Formula	Symmetry	System	Method	Remark	Result
gaseous MnO2Cl⁺	-	cation of: chlorodioxomanganese	ωB97M-V//ωB97X-D3(BJ)	spin-contaminated	spin multiplicity of the ground state 2
β-Ga2O3	C2/m	Rh at the Ga position, lowest-energy configuration for each charge state	HSE06	not checked against measurements	(+/0) charge transition level above the VBM 1.51 eV; pressure coefficient of the (+1/0) transition level relative to the valence band maximum 6 meV/GPa; pressure coefficient of E_C − ε(+1/0) 40 meV/GPa